Compound; Space group; System; Theory; Remark; Result
Zr4HfCrN6; C2/m, no. 12; -; DFT-r2SCAN; -; bulk modulus B 166 GPa
SrCo2B2; Fddd, no. 70; -; DFT (LDA); doubtful: it includes the strain energy of another functional's geometry; E_f -0.34 eV atom⁻¹
Sc2YAlN4; Cm, no. 8; -; DFT-PBEsol; doubtful: it relaxed to a cell whose proportions differ from the given one's by over 8%; atomic volume 11.6 A^3/atom
PtInSi; P4/nmm; +1.5% uniaxial strain along [110]; DFT-r2SCAN; -; atomic volume 18.7 A^3/atom
SrLaZn2Si2; P-3m1; +0.75% biaxial strain in the (0001) plane; BLYP; -; calculated energy band gap 0.00 eV
inverse spinel Mg2TiO4; Imma, no. 74; +3% biaxial strain parallel to (001), zero out-of-plane strain; DFT-PBEsol; doubtful; harmonic average of the effective mass of holes over crystal directions 2.667 mₑ
CoNiAgAl3; I4/mmm, no. 139; I4/mmm site ordering, fraction of unlike pairs = 100%; DFT-HSE06; -; calculated energy band gap 0.00 eV
SrCuMnGe2; I-4m2, no. 119; -; HSEsol; -; atomic volume 19.3 A^3/atom